Computed values

Mn$_{2}$O$_{7}$PV in Cm, No. 8, neutral vanadium self-interstitial, supercell of 33 atoms; r2SCAN meta-GGA; total spin moment m$_{s}$ of the cell 35 μB; highest spin moment of any atom 4.296 μB
AuCu5Sn6 in P-31m; BLYP (remark: doubtful: it includes the strain energy of another functional's geometry); ΔE$_{f}$ 0.2 eV per atom
CN$_{2}$VW$_{2}$ in P$\bar{6}$m2, No. 187, (11$\bar{2}$0) face, t$_{film}$ = 7.1 Å; DFT (PBEsol); work function φ 4.7 eV
Mg$_{3}$Pt$_{12}$W in P4/mmm, No. 123, Ca substitutional on Mg (Ca$_{Mg}$) (site 1 of 2), 1 in every 6 substituted; DFT (PBEsol); substitution energy E$_{sub}$ 0.2 eV
PtIn2 in Fm-3m, Sn substituting for Pt, 25% Sn; optB88-vdW; density of states N(E) averaged over approximately E$_{F}$ ± 0.4 eV 0.339 states/eV per atom
SnGeTe2 in R3m; DFT-LDA; atomic volume 30 Å³/atom
GeHgSb$_{2}$ in I$\bar{4}$2d, No. 122, (110) face, t$_{film}$ = 11.2 Å; HSE06 hybrid DFT; CBM depth below vacuum 4.3 eV
AsGaMg in C2, No. 5, (001) face, t$_{film}$ = 15.0 Å; HSE06 hybrid DFT (remark: doubtful: it includes the strain energy of another functional's geometry); specific surface energy 0.3 J m-2
BaPt4In in F-43m; PBEsol+U (remark: doubtful); density of states N(E) averaged over approximately E$_{F}$ ± 0.4 eV 0.365 states/eV per atom
In$_{3}$Zr$_{2}$ in P4/m, No. 83; DFT (PBEsol); density of states N(E) averaged over approximately E$_{F}$ ± 0.4 eV 0.497 states/eV per atom
Co$_{5}$Cu$_{2}$ in P3m1, No. 156; PET-OMat-S (machine-learned potential); elastic stiffness c44 59.08 GPa; isotropic Poisson ratio (VRH) 0.303
Mo$_{3}$SeTe$_{7}$V in P3m1, No. 156, neutral vanadium-on-Te antisite defect (site 5 of 7), supercell of 36 atoms; rev-vdW-DF2 (remark: doubtful: the moment doesn't fit the electron count, so bands are partly filled on this k-mesh); total spin moment m$_{s}$ of the cell 1.878 μB; highest spin moment of any atom 0.844 μB
Cs2TiP2 in Ibam, Nb substituting for Ti, 1 in 6; PET-OMat-S (machine-learned potential); substitution energy E$_{sub}$ 0.8 eV
Ga$_{2}$O$_{4}$SSb$_{2}$Se in I4mm, No. 107; vdW-DF2 (remark: doubtful: it includes the strain energy of another functional's geometry); ΔE$_{f}$ -1.0 eV per atom
β-molybdenum digermanide in I4/mmm, No. 139, Au substitutional on Ge (Au$_{Ge}$), 1 in every 18 substituted; HSE06 hybrid DFT; density of states N(E) averaged over approximately E$_{F}$ ± 0.4 eV 0.299 states/eV per atom
AuMgPdZn in F$\bar{4}$3m, No. 216, (110) face, t$_{film}$ = 6.6 Å; r2SCAN meta-GGA; average nearest-neighbour interatomic distance 2.658 Å; slab thickness d between the centres of the outermost atoms 4.808 Å; shortest interatomic distance 2.577 Å
In3Ga2Te5 in I4/mmm; PET-OMat-S (machine-learned potential); elastic stiffness c44 18.92 GPa; isotropic Poisson ratio (VRH) 0.302; longitudinal wave speed c$_{L}$ in a polycrystal 3.147 km/s; aggregate shear-wave velocity V$_{S}$ 1.675 km/s; Debye temperature Θ$_{D}$ from the average sound velocity 180.8 K
AuIn$_{3}$Ti$_{4}$ in P4/mmm, No. 123, (110) face, t$_{film}$ = 8.3 Å; HSE06 hybrid DFT (remark: doubtful: it includes the strain energy of another functional's geometry); specific surface energy 1.5 J m-2
FrNa2SbS4 in I-42m, (100) surface, 11.0 Å film; r2SCAN+rVV10; CBM depth below vacuum 3.4 eV
A15 niobium-germanium in Pm$\bar{3}$n, No. 223, Mg substitutional on Nb (Mg$_{Nb}$), 8.33% Mg-doped; r2SCAN meta-GGA; unit-cell parameter a 5.156 Å; average distance from the impurity site to the 14 nearest atoms 3.030 Å; relative change in mean atomic volume 0.531 %
B2 CoFe in Pm-3m, W substituting for Co, 1 in 16; PET-OMat-S (machine-learned potential); substitution energy E$_{sub}$ 1.0 eV
AuSnZr$_{6}$ in Pm$\bar{3}$, No. 200, Bi substitutional on Sn (Bi$_{Sn}$), 1 in every 4 substituted; MS-PBEl (remark: doubtful: it includes the strain energy of another functional's geometry); substitution energy E$_{sub}$ 0.6 eV
HgPb$_{7}$Te$_{8}$ in Pmmm, No. 47, Sb substitutional on Te (Sb$_{Te}$) (site 1 of 5), 1 in every 16 substituted; DFT (PBEsol); calculated energy gap between occupied and unoccupied states 0.000 eV
Pt$_{2}$STe$_{3}$, neutral Pt vacancy (V$_{Pt}$) (next to 1 S and 5 Te) in a sheet, 36 atoms per supercell, pure elements as reference; MACE-MPA-0 (machine-learned potential) (remark: doubtful: the cell, or its vacuum, may be too small for this result); defect formation energy 2.5 eV
YInGaN3 in P21, (001) surface, 10.6 Å film; r2SCAN+SOC (remark: doubtful: it includes the strain energy of another functional's geometry); specific surface energy 1.5 J m-2
EuPtGe in P213, (001) surface, 6.5 Å film; HSE06 hybrid DFT (remark: doubtful: it includes the strain energy of another functional's geometry); specific surface energy 1.1 J m-2
AgHfMgZr, slab model of the (110) surface, t ≈ 9 Å, outermost Ag atoms replaced with Zn; DFT (PBEsol); density of states N(E) averaged over approximately E$_{F}$ ± 0.2 eV 0.826 states/eV per atom
AgMnO2 in C2/m, (010) surface, 8.6 Å film; vdW-DF-C09 (remark: not the ground state); E$_{vac}$ − E$_{VBM}$ 4.0 eV
calcium silicon nitride (CaSiN$_{2}$) in I$\bar{4}$2d, No. 122, (110) face, t$_{film}$ = 5.5 Å; r2SCAN meta-GGA; CBM depth below vacuum 1.6 eV
Bi2S2Se in Immm, (010) surface, 13.8 Å film; rev-vdW-DF2 (remark: doubtful: it includes the strain energy of another functional's geometry); specific surface energy 0.3 J m-2
Co3Ni in Pmmn, (100) surface, 11.9 Å film; optB88-vdW; density of states N(E) averaged over approximately E$_{F}$ ± 0.2 eV 0.869 states/eV per atom; spin polarization near E$_{F}$ -62.73 %; highest spin moment of any atom 1.684 μB
AlV$_{3}$ in P4/mmm, No. 123; mTASK; density of states N(E) averaged over approximately E$_{F}$ ± 0.4 eV 0.737 states/eV per atom